{"formula": "Al2Pt8Rh(0 0 1) surface", "sg": "#12", "case": "film thickness 5.9 Å", "xc": "r2SCAN", "electronic density of states near the Fermi level (within about 0.2 eV) [states/eV per atom]": 0.849}
{"formula": "TaMgN2(1 0 1) surface", "sg": "#141", "case": "film thickness 7.7 Å", "xc": "HSE06", "electronic density of states near the Fermi level (within about 0.2 eV) [states/eV per atom]": 0.129}
{"formula": "Ti2N (dititanium nitride)", "sg": "#162", "case": "(10-11)-oriented surface, film thickness 12.9 Å", "xc": "BEEF-vdW", "electronic density of states near the Fermi level (within about 0.2 eV) [states/eV per atom]": 0.929}
{"formula": "Cu4Rh3", "sg": "#139", "xc": "r2SCAN", "electronic density of states near the Fermi level (within about 0.2 eV) [states/eV per atom]": 0.933}
{"formula": "Ga4Cu2NiSr(10-10) surface", "sg": "#166", "case": "film thickness 5.9 Å", "xc": "PBEsol", "electronic density of states near the Fermi level (within about 0.2 eV) [states/eV per atom]": 0.413}
{"formula": "Ti3HfSi4(1 1 0) surface", "sg": "#26", "case": "film thickness 8.3 Å", "xc": "PBEsol", "electronic density of states near the Fermi level (within about 0.2 eV) [states/eV per atom]": 0.738}
{"formula": "CoSe2 (cobalt diselenide)", "sg": "#227", "case": "(0 0 1)-oriented surface, film thickness 11.9 Å", "xc": "PBEsol", "electronic density of states near the Fermi level (within about 0.2 eV) [states/eV per atom]": 0.700}
{"formula": "Sr4Ca3", "sg": "I4/mmm", "xc": "v2-sregTM", "electronic density of states near the Fermi level (within about 0.2 eV) [states/eV per atom]": 1.555}
{"formula": "IrLaMgSi2(1 0 0) surface", "sg": "#119", "case": "film thickness 6.2 Å", "xc": "r2SCAN", "electronic density of states near the Fermi level (within about 0.2 eV) [states/eV per atom]": 0.542}
{"formula": "AlZnCu4(0 1 0) surface", "sg": "#12", "case": "film thickness 3.5 Å", "xc": "EV93", "remark": "doubtful", "electronic density of states near the Fermi level (within about 0.2 eV) [states/eV per atom]": 0.519}
{"formula": "AlZnAu2La", "case": "slab model of the (100) surface, ~8 Å thick, outermost Al replaced by Ge", "xc": "r2SCAN", "electronic density of states near the Fermi level (within about 0.2 eV) [states/eV per atom]": 0.534}
{"formula": "Al3CuPd4(1 1 0) surface", "sg": "#123", "case": "film thickness 4.3 Å", "xc": "r2SCAN", "electronic density of states near the Fermi level (within about 0.2 eV) [states/eV per atom]": 0.411}
{"formula": "Ni6Pd2N(1 1 1) surface", "sg": "#225", "case": "film thickness 8.4 Å", "xc": "HSE06", "electronic density of states near the Fermi level (within about 0.2 eV) [states/eV per atom]": 0.632}
{"formula": "Ti2GeSi3", "sg": "Pmm2", "case": "(110) surface, 9.0 Å film", "xc": "r²SCAN+D3(BJ)+SOC", "remark": "doubtful", "electronic density of states near the Fermi level (within about 0.2 eV) [states/eV per atom]": 0.569}
{"formula": "Al3CuRu", "sg": "#107", "xc": "PBEsol", "electronic density of states near the Fermi level (within about 0.2 eV) [states/eV per atom]": 0.276}
{"formula": "CuGe2P3(0 1 0) surface", "sg": "#44", "case": "film thickness 11.3 Å", "xc": "rev-vdW-DF2", "electronic density of states near the Fermi level (within about 0.2 eV) [states/eV per atom]": 0.157}
{"formula": "CuO (cupric oxide)", "sg": "#87", "case": "(1 0 0)-oriented surface, film thickness 10.3 Å", "xc": "r2SCAN", "electronic density of states near the Fermi level (within about 0.2 eV) [states/eV per atom]": 0.576}
{"formula": "Ni2Ru2Mo(1 1 0) surface", "sg": "#107", "case": "film thickness 5.5 Å", "xc": "HSE06", "electronic density of states near the Fermi level (within about 0.2 eV) [states/eV per atom]": 0.764}
{"formula": "SnCuRhMg(1 1 0) surface", "sg": "#216", "case": "film thickness 8.9 Å", "xc": "vdW-DF-cx", "electronic density of states near the Fermi level (within about 0.2 eV) [states/eV per atom]": 0.419}
{"formula": "CdNa6Ge2(0 1 0) surface", "sg": "#12", "case": "film thickness 10.4 Å", "xc": "vdW-DF-cx", "electronic density of states near the Fermi level (within about 0.2 eV) [states/eV per atom]": 0.207}
{"formula": "Sc5AsTe5", "sg": "C2/m", "case": "(100) surface, 12.0 Å film", "xc": "r²SCAN+SOC", "electronic density of states near the Fermi level (within about 0.2 eV) [states/eV per atom]": 0.622}
{"formula": "In4Pd5Zr(1 0 1) surface", "sg": "#123", "case": "film thickness 6.5 Å", "xc": "PBEsol", "electronic density of states near the Fermi level (within about 0.2 eV) [states/eV per atom]": 0.652}
{"formula": "SnAuHf4N2", "sg": "#187", "xc": "optPBE-vdW", "electronic density of states near the Fermi level (within about 0.2 eV) [states/eV per atom]": 0.378}
{"formula": "Rh4Ir", "case": "slab model of the (110) surface, approx. thickness: 8 Å, orientation: {210} (parent cubic basis)", "xc": "PBEsol+SOC", "electronic density of states near the Fermi level (within about 0.2 eV) [states/eV per atom]": 1.428}